DFT results

A neutral Sn-on-Ag antisite in MgAgSn (F-43m) (24-atom cell, from the pure elements) was studied in LAK (remark: doubtful), where its E<sub>form</sub> equals 0.27 eV. Within GGA-PBEsol, the neutral v<sub>Ta</sub> defect in HfTaV<sub>2</sub>Ge<sub>2</sub> (P4mm) (24-atom supercell, referenced to the pure elements) is found to have an E<sub>form</sub> of 2.75 eV. The (100) surface of Ca2Zn3 (Immm) (8.8 Å film) was studied in r2SCAN meta-GGA, where its DOS within ~0.2 eV of E<sub>F</sub> equals 0.620 states/eV per atom. Ge substituting for Si (next to 1 Rh, 1 Si and 7 Y) in Y3RhSi3 (P-1) (1 in 12) was studied in MACE-MPA-0 (machine-learned potential), where its substitution energy equals -0.10 eV. Within r2SCAN+SOC, Sc<sub>6</sub>RuGa<sub>2</sub> (P-62m) is found to have a DOS within ~0.2 eV of E<sub>F</sub> of 0.913 states/eV per atom. Within GGA-PBEsol, GaAlSe<sub>3</sub> (R3c) is found to have a cell parameter a of 6.439 angstrom, a length of lattice vector c of 17.39 angstrom, a density ρ of 5.321 g/cm³, an average nearest-neighbor distance of 2.524 angstrom and a minimum interatomic distance of 2.524 angstrom. Within AM05, HfCu<sub>2</sub>Al (P6<sub>3</sub>/mmc) is found to have a DOS within ~0.4 eV of E<sub>F</sub> of 0.363 states/eV per atom. The (101) surface of SrGaAlS4 (P4/nbm) (9.2 Å film) was studied in LAK, where its E<sub>vac</sub> − E<sub>CBM</sub> equals 3.21 eV. A nanosheet of NpOI (P4/nmm) (1-layer-thick film) was studied in rVV10, where its cleavage energy equals 0.35 J/m^2. Ca<sub>2</sub>SnTe<sub>3</sub>(11-20) surface (P-3m1) (13.4 Å thick) was studied in MS1, where its calculated minimum vertical band gap equals 1.479 eV. Within HSE06 hybrid DFT, TlCdCrCl<sub>6</sub>(11-20) surface (P312) (9.7 Å thick) is found to have an E<sub>vac</sub> − E<sub>CBM</sub> of 5.00 eV. W<sub>2</sub>VSnS<sub>8</sub> (Cm) was studied in DFT-LDA, where its DOS within ~0.4 eV of E<sub>F</sub> equals 0.470 states/eV per atom. Ba<sub>4</sub>YO<sub>5</sub> (I4) was studied in GGA-PBEsol, where its cell volume per atom equals 19.0 A^3/atom. Within r2SCAN+SOC, Ca<sub>2</sub>PtP(010) surface (Amm2) (6.4 Å thick) (remark: doubtful: it includes the strain energy of another functional's geometry) is found to have an E<sub>surf</sub> of 0.96 J/m^2. Within r2SCAN meta-GGA, Ag<sub>2</sub>AlTe<sub>3</sub>(010) surface (Cc) (6.6 Å thick) is found to have a work function φ of 5.74 eV. Within r2SCAN+D3(BJ), the P<sub>Se</sub> defect (next to 2 Hf and 1 Ti) in ordered Hf<sub>0.75</sub>Ti<sub>0.25</sub>S<sub>1.25</sub>Se<sub>0.75</sub> (Cm) (1 in every 9 substituted) is found to have a calculated maximum gap around the Fermi energy of 0.524 eV and a calculated ε(lowest unoccupied) − ε(highest occupied) of 0.000 eV. Within rVV10, the Bi<sub>Se</sub> defect (site 1 of 4) in 6R-TaSe<sub>2</sub> (1 in every 16 substituted) is found to have a substitution energy of 1.67 eV. Within r2SCAN meta-GGA, N substituting for C (next to 4 Si) in Ti2Si3C5 (Imm2) (1 in 25) is found to have a calculated maximum gap around the Fermi energy of 1.243 eV and a calculated ε(lowest unoccupied) − ε(highest occupied) of 0.000 eV. A nanosheet of In<sub>3</sub>Ga<sub>3</sub>S<sub>2</sub>Te<sub>4</sub> (Cm) (1-layer-thick film) was studied in HSE06+D3, where its average nearest-neighbor distance equals 2.582 angstrom, its thickness between the outermost atoms equals 5.989 angstrom, its cell parameter a equals 4.005 angstrom and its unit-cell parameter b equals 23.58 angstrom. ordered Sn<sub>0.5</sub>Ge<sub>0.25</sub>Si<sub>0.25</sub>(10-10) surface (P-3m1) (d<sub>slab</sub> = 3.7 Å, hydrogen termination) was studied in HSE06 hybrid DFT (remark: doubtful: it includes the strain energy of another functional's geometry), where its γ (relative to bulk and molecular H<sub>2</sub>) equals 0.175 J/m^2. SrAu<sub>2</sub>Al<sub>2</sub>(100) surface (I4/mmm) (4.3 Å thick) was studied in GGA-PBEsol, where its calculated band-gap energy equals 0.00 eV. The neutral Au<sub>i</sub> defect in AcAuAsH (P3m1) (periodic cell with 32 atoms) was studied in HSE06 hybrid DFT, where its calculated ε(lowest unoccupied) − ε(highest occupied) equals 0.000 eV. Within GGA-PBEsol, the Sb<sub>Si</sub> defect (site 2 of 2) in Pt<sub>4</sub>Ni<sub>2</sub>GeSi<sub>2</sub> (Pm) (1 in every 8 substituted) is found to have a DOS within ~0.4 eV of E<sub>F</sub> of 0.260 states/eV per atom. Within WC, AgAu3Al2 (Amm2) (remark: doubtful: it includes the strain energy of another functional's geometry) is found to have a mixing enthalpy with respect to I4/mmm Au<sub>2</sub>Al and I4/mmm Ag<sub>2</sub>Al of -16.99 meV atom⁻¹.